r²SCAN gives La-doped orthorhombic Pbcn HfO2 with 6.25% of cation sites doped and charge-compensating O vacancies on 1.56% of O sites (clamped to the polar phase's (111) plane at +1% biaxial strain, in its own lowest orientation, one quasi-random Hf30La2O63 cell) (remark: not checked against measurements) a ΔE relative to the polar Pca2_1 film of 38.4 meV per formula unit.